When NbV2Ru (space group Fm-3m, No. 225) is calculated with DFT-r2SCAN, the enthalpy of formation is -0.2 eV atom⁻¹.
We ran r2SCAN+rVV10 shifted to the HSE06 gap on PdSiS3 (space group C2/m, No. 12) and found that its refractive index at 589 nm in a direction 7° from the a axis is 2.40, its refractive index (589 nm, nearly ⊥ ab plane) is 2.99 and its refractive index nb at 589 nm is 3.00.